According to DFT-r2SCAN, an O atom (neighbours Zn at 1.87 Å (which has 3 O), Zn at 1.98 Å (4 O), Zn at 2.08 Å (4 O), In at 2.20 Å (3 O); 2.55 Å from the defect) at an O vacancy (charge 0; the missing O was bonded to 3 In and 1 Zn; nearest metals In at 1.5 Å, In at 2.0 Å, Zn at 2.8 Å, In at 2.8 Å and In at 3.3 Å) in low-density amorphous structure of InGaZnO4 at 5.24 grams per cubic centimetre (remark: not checked against measurements; a learned potential made the glass; with the core hole its sign may differ) has an initial-state O 1s binding-energy shift (relative to its element's mean in the defect-free film) of 0.34 eV and an initial-state O 1s binding-energy shift (relative to the same atom without the defect) of 0.35 eV.